Computed values

## Mo6Ti [R-3m]
PBEsol results
lowest ω_opt(Γ) (< 0 if imaginary): 174.5 cm⁻¹

## Ga2CuPSe2 [I-4m2]
r2SCAN results
lowest ω_opt(Γ) (< 0 if imaginary): 64.66 cm⁻¹
direction-averaged lattice contribution to the thermal conductivity at 300 K: 9.741 W/(m K)
κph(300 K) perpendicular to the c axis: 11.09 W/(m K)
lattice thermal conductivity (κxx + κyy + κzz)/3 at 300 K with one isotope per element: 9.912 W/(m K)

## Cu7Rh [Fm-3m]
PET-OMat-S (machine-learned potential) results
lowest ω_opt(Γ) (< 0 if imaginary): 100.8 cm⁻¹

## Sn3Ga3Au2CuZr3 [P-1], -1% biaxial strain parallel to (010)
r2SCAN results
lowest ω_opt(Γ) (< 0 if imaginary): 36.36 cm⁻¹

## Sr2Ru4Si2AsP [Amm2], -3% uniaxial strain along [010]
HSE06 results
lowest ω_opt(Γ) (< 0 if imaginary): 114.9 cm⁻¹

## Na3H2At [I4/mmm]
r2SCAN results
lowest ω_opt(Γ) (< 0 if imaginary): 57.19 cm⁻¹
one-third of the trace of the high-frequency dielectric tensor: 3.415
polarization-averaged long-wavelength refractive index: 1.848
birefringence Δn (ne − no): 0.009

## TiIn [P4/mmm]
r2SCAN results
lowest ω_opt(Γ) (< 0 if imaginary): 170.6 cm⁻¹

## ScRbO2 [P63/mmc], [1-100] axis strained uniaxially by -1%
HSE06 results
lowest ω_opt(Γ) (< 0 if imaginary): 67.78 cm⁻¹

## In3MgBa2 [Cm]
r2SCAN results
lowest ω_opt(Γ) (< 0 if imaginary): 56.26 cm⁻¹

## Al3InP4 [P3m1], [0001]–[1-100] shear strain: +4.5%
PBEsol results
lowest ω_opt(Γ) (< 0 if imaginary): 55.33 cm⁻¹
one-third of the trace of the high-frequency dielectric tensor: 8.912
polarization-averaged long-wavelength refractive index: 2.985

## InLaF6 [Fm-3m]
vdW-DF3-opt1 results
lowest ω_opt(Γ) (< 0 if imaginary): -30.33 cm⁻¹

## In4YSr [I-4m2]
r2SCAN results
lowest ω_opt(Γ) (< 0 if imaginary): -42.05 cm⁻¹

## AlCuYCa [F-43m]
r2SCAN results
lowest ω_opt(Γ) (< 0 if imaginary): 68.40 cm⁻¹

## β-Ni4Mo, -1.5% biaxial strain parallel to (001)
PBEsol results
lowest ω_opt(Γ) (< 0 if imaginary): 209.3 cm⁻¹

## Ba4Te3Se [Pm-3m], at the lattice parameters of Ba4PoTe3
PBEsol results
lowest ω_opt(Γ) (< 0 if imaginary): 40.31 cm⁻¹
one-third of the trace of the high-frequency dielectric tensor: 5.871
polarization-averaged long-wavelength refractive index: 2.423
birefringence Δn (ne − no): 0.000

## Cu2PtHf [P4/mmm]
HSE06 results
lowest ω_opt(Γ) (< 0 if imaginary): 69.53 cm⁻¹

## AuSbAs [P3m1]
SevenNet-l3i5 (machine-learned potential) results
lowest ω_opt(Γ) (< 0 if imaginary): 28.66 cm⁻¹

## Sc3Au2Pt [P4/mmm]
PBEsol results
lowest ω_opt(Γ) (< 0 if imaginary): 53.46 cm⁻¹

## Ir2LaBaGe2 [P4mm]
HSE06 results
remark: doubtful: it relaxed to a cell whose proportions differ from the given one's by over 8%
lowest ω_opt(Γ) (< 0 if imaginary): 80.01 cm⁻¹

## MoCr2Nb2Ta [Cmmm], +2.4% biaxial strain parallel to (010)
HSE06 results
lowest ω_opt(Γ) (< 0 if imaginary): 75.22 cm⁻¹

## ZnAg2Sr [R3m]
PBEsol results
lowest ω_opt(Γ) (< 0 if imaginary): 58.53 cm⁻¹
ρph(300 K) in the ab plane: 10.43 μΩ·cm
c-axis resistivity due to electron-phonon scattering at 300 K: 36.27 μΩ·cm
electron-phonon coupling constant λ: 0.414
conduction-electron mean free path at 300 K: 9.809 nm

## NbS [P-6m2]
PBEsol results
lowest ω_opt(Γ) (< 0 if imaginary): 362.9 cm⁻¹

## L12 TiAl3 [Pm-3m], +1% biaxial strain in the (001) plane
PBEsol results
lowest ω_opt(Γ) (< 0 if imaginary): 251.7 cm⁻¹

## AgCsSe [P4/nmm]
PET-MAD-S 1.6 (machine-learned potential) results
lowest ω_opt(Γ) (< 0 if imaginary): 38.47 cm⁻¹

## SnTiSr2O6 [C2/m]
PBEsol results
lowest ω_opt(Γ) (< 0 if imaginary): 60.90 cm⁻¹

## Hg3SeTe2 [Pmm2]
r2SCAN results
lowest ω_opt(Γ) (< 0 if imaginary): 12.96 cm⁻¹

## Si2S3O [C2], +2% biaxial strain in the (010) plane
HSE06 results
lowest ω_opt(Γ) (< 0 if imaginary): 97.48 cm⁻¹

## RbCsTeF6 [P3], -1% biaxial strain parallel to (0001)
PBEsol results
lowest ω_opt(Γ) (< 0 if imaginary): 42.15 cm⁻¹
one-third of the trace of the high-frequency dielectric tensor: 2.493
polarization-averaged long-wavelength refractive index: 1.579
birefringence Δn (ne − no): -0.054

## W3TiCN3 [Amm2]
MACE-MPA-0 (machine-learned potential) results
lowest ω_opt(Γ) (< 0 if imaginary): 123.0 cm⁻¹

## AgTlGeF6 [P312]
BLYP results
lowest ω_opt(Γ) (< 0 if imaginary): 25.00 cm⁻¹

## In2NiAgAu2 [C2]
r2SCAN results
lowest ω_opt(Γ) (< 0 if imaginary): 31.47 cm⁻¹

## thallium(I) orthovanadate [Imm2], [100] axis strained uniaxially by -1.5%
r2SCAN results
lowest ω_opt(Γ) (< 0 if imaginary): 26.15 cm⁻¹
one-third of the trace of the high-frequency dielectric tensor: 5.213
polarization-averaged long-wavelength refractive index: 2.283